DFT results

At the DFT (r2SCAN) level, HfTaN₃ (R3c) shows a formation energy of -1.51 eV per atom. According to DFT (r2SCAN), BaC₂ (Cmcm) has a formation energy of 0.07 eV per atom. Experiment gives BaC2 (I4/mmm) a formation enthalpy of -18 kcal/mol (298 K). According to DFT (r2SCAN), Sr₂HfVC₂N₂ (P6₃/mmc) has a formation energy of -0.84 eV per atom. At the DFT (r2SCAN) level, Na2MgPb (P4/nmm) shows a formation energy of -0.24 eV per atom. At the DFT (r2SCAN) level, Ti2MoFe4Sn (P4/mmm) shows a formation energy of -0.03 eV per atom. According to DFT (r2SCAN), Ba₂SrFeN₃ (Pm) has a formation energy of -0.74 eV per atom. At the r²SCAN+U level, SrLaFeReO₆ (P4/mmm) shows a formation energy of -2.59 eV per atom. At the r²SCAN+rVV10 level, GeSe₃S (P1) shows a formation energy of -0.15 eV per atom.